Simulation summary

Within r²SCAN+rVV10, a free-standing (111) film of 5 cation layers cut from polar orthorhombic (Pca21) ZrO2 (polar axis c, 1×2 cell, with 1 × (F⁻ added on the positive face and O replaced by F on the negative face) per 92 Å² cell) (remark: not checked against measurements) is found to have an effective coordination number (ECN) in cation layer 1, counting from the positively polarised face of 5.6, an effective coordination number (ECN) in cation layer 2, counting from the positively polarised face of 6.7, an effective coordination number (ECN) in cation layer 3, counting from the positively polarised face of 6.7, an effective coordination number (ECN) in cation layer 4, counting from the positively polarised face of 6.7 and an effective coordination number (ECN) in cation layer 5, counting from the positively polarised face of 5.7. Within r²SCAN+rVV10, a free-standing (100) film of 8 cation layers cut from non-polar orthorhombic (Pbcn) Hf0.5Zr0.5O2 (indexed on a 4.9 × 5.7 × 5.2 Å cell, Hf and Zr in alternate planes, bare) (remark: not checked against measurements) is found to have an effective coordination number (ECoN) of cation layer 1, counted from the surface (average of the two surfaces) of 4.7, an effective coordination number (ECoN) of cation layer 2, counted from the surface (average of the two surfaces) of 5.9, an effective coordination number (ECoN) of cation layer 3, counted from the surface (average of the two surfaces) of 5.85 and an effective coordination number (ECoN) of cation layer 4, counted from the surface (average of the two surfaces) of 5.8. Within r²SCAN+rVV10, an unsupported 5-cation-layer HfO2 (100) slab cleaved from the monoclinic P21/c phase (pristine surface) (remark: not checked against measurements) is found to have an ECoN in cation layer 1 (numbered from the side with the higher vacuum level) of 5.3, an ECoN in cation layer 2 (numbered from the side with the higher vacuum level) of 6.7, an ECoN in cation layer 3 (numbered from the side with the higher vacuum level) of 6.8, an ECoN in cation layer 4 (numbered from the side with the higher vacuum level) of 6.8 and an ECoN in cation layer 5 (numbered from the side with the higher vacuum level) of 4.8.